## anatase TiO2 with 2 Nd for Ti and 1 O vacancy in 16 formula units, lowest arrangement found, stress-free, space group P1, the ideal anatase cell's axes a ≤ b, single domain at 0 K and fixed strain
r2SCAN+rVV10 with PBEsol's Born charges and ε∞ results
remark: this method missed its lab check; the anatase cell is partly reconstructed; functionals give different space groups; seems to include a switch that may be irreversible; the cell is polar, so this may be a frozen ferroelectric's response
ΔD/(ε_0 ΔE) along a between E = ±1 MV/cm: 81.7
dielectric polarisation induced along a by a 1 MV cm⁻¹ field in the lower-permittivity sense: 5.51 μC cm⁻²
energy storage density at 1 MV/cm along the a axis, in the stiffer sense: 2.73 J/cm³
field-induced polarization along a at 1 MV/cm (softer sense): 8.77 μC cm⁻²
energy-storage density W at E = 1 MV/cm (E ∥ a, softer sense): 3.05 J/cm³

## Ruddlesden-Popper Sr5Ti4O13 with 2 Al for Ti and 1 O vacancy in 2 formula units, lowest arrangement found, stress-free, space group C2, the ideal Ruddlesden-Popper cell's axes a ≤ b, single domain at 0 K and fixed strain
DFT (LDA) results
remark: the same calculation in r2SCAN+rVV10 missed its lab check
secant permittivity along b between ±1 MV/cm: 70.3
electric-field-induced polarisation in the b direction under 1 MV/cm: 6.13 μC cm⁻²
energy storage density at 1 MV/cm along b: 2.87 J/cm³

## Cd-doped BaTiO₃ perovskite (1 Cd replacing Ba per 8 f.u.), stress-free, space group Amm2, pseudocubic axes a ≤ b ≤ c, single domain at 0 K and fixed strain
DFT-PBEsol results
remark: the same calculation in r2SCAN+rVV10 missed its lab check; functionals give different space groups; the cell is polar, so this may be a frozen ferroelectric's response
ΔD/(ε_0 ΔE) along a between E = ±1 MV/cm: 172
induced polarization P_ind (1 MV/cm, E ∥ a): 15.13 μC cm⁻²
energy storage density at 1 MV/cm along the a axis: 4.77 J/cm³

## periodic (110) heterostructure of alternating B1-phase MgO and ZnO layers, 2 and 2 cation planes in turn, stress-free, space group Pmmn, pseudocubic axes a ≤ b, single domain at 0 K and fixed strain
r2SCAN+rVV10 with PBEsol's Born charges and ε∞ results
remark: not checked against measurements; r2SCAN+rVV10 misses the rise in permittivity seen in real (Be,Mg)O films
out-of-plane ε_r between E = ±1 MV/cm: 13.7
field-induced out-of-plane polarization at 1 MV/cm: 1.12 μC cm⁻²
energy storage density (ESD) for a cross-plane field of 1 MV/cm: 0.56 J/cm³

## superlattice of alternating rutile TiO₂ and ZrO₂ layers in the (100) orientation, 7 cation layers alternating with 1, unstressed P2/m phase, parent rutile axes, single-domain state at 0 K, strain held fixed
DFT (LDA) results
remark: the same calculation in r2SCAN+rVV10 missed its lab check; the rutile cell can't hold a distortion that may lower it; functionals disagree on whether it's polar; undoped rutile TiO2 comes out much too soft
out-of-plane ε_r between E = ±1 MV/cm: 134
field-induced out-of-plane polarization at 1 MV/cm: 11.76 μC cm⁻²
energy storage density (ESD) for a cross-plane field of 1 MV/cm: 5.80 J/cm³

## perovskite SrZrO₃ supercell of 8 formula units with 1 Zr replaced by In and another 1 by Ta, lowest-energy arrangement found, stress-free, space group P1̄, pseudocubic axes with a ≤ b ≤ c, single domain at 0 K, clamped strain
r2SCAN+rVV10 with PBEsol's Born charges and ε∞ results
remark: not checked against measurements
ΔD/(ε_0 ΔE) along a between E = ±1 MV/cm: 36.8
induced polarization P_ind (1 MV/cm, E ∥ a): 3.17 μC cm⁻²
energy storage density at 1 MV/cm along the a axis: 1.57 J/cm³

## a (100) superlattice of anatase TiO2 and ZrO2, 2 and 2 cation planes in turn, stress-free, space group P2/c, the ideal anatase cell's axes, single domain at 0 K and fixed strain
r2SCAN+rVV10 with PBEsol's Born charges and ε∞ results
remark: this method missed its lab check
out-of-plane ε_r between E = ±1 MV/cm: 27.3
field-induced out-of-plane polarization at 1 MV/cm: 2.33 μC cm⁻²
energy storage density (ESD) for a cross-plane field of 1 MV/cm: 1.16 J/cm³

## SrTiO₃ (perovskite, 8 f.u. cell, 2 Bi in place of Sr, 2 Sc in place of Ti), SQS (one configuration), zero-stress relaxation, monoclinic Cc, pseudocubic a ≤ b ≤ c, single domain at 0 K, constant strain (clamped)
DFT-PBEsol results
remark: the same calculation in r2SCAN+rVV10 missed its lab check; seems to include a switch that may be irreversible; the cell is polar, so this may be a frozen ferroelectric's response; omits the quantum motion that keeps real SrTiO3 non-polar
ΔD/(ε_0 ΔE) along a between E = ±1 MV/cm: 299
dielectric polarisation induced along a by a 1 MV cm⁻¹ field in the lower-permittivity sense: 6.26 μC cm⁻²
energy storage density at 1 MV/cm along the a axis, in the stiffer sense: 2.98 J/cm³
field-induced polarization along a at 1 MV/cm (softer sense): 46.54 μC cm⁻²
energy-storage density W at E = 1 MV/cm (E ∥ a, softer sense): 3.97 J/cm³